Zr2CBi2 (space group R-3m); r2SCAN+rVV10; mean atomic volume: 23 Å³/atom